Calculated properties

At the r2SCAN level, In8Al3GaP12 (P1) (remark: doubtful: it includes the strain energy of another functional's geometry) shows an energy of mixing from In2GaP3 and In2AlP3 in the Cm structure of 0.144 meV/atom.
At the PBE+D4 level, GaAlIn4P6 (No. 1) (remark: doubtful: it includes the strain energy of another functional's geometry) shows an energy of mixing from In2GaP3 and In2AlP3 in the Cm structure of 0.573 meV/atom.